r2SCAN gives SrCa<sub>3</sub>Ag<sub>4</sub> in P4/mmm, tetragonal a width of the photon-energy range with hyperbolic dispersion of 0.00 eV and an average imaginary part of the interband relative permittivity (800–2500 nm) of 4.8.